Computed values

Compound; Space group; Functional; E_f [eV/atom]
InIrY; C2/m; DFT (PBEsol); -0.57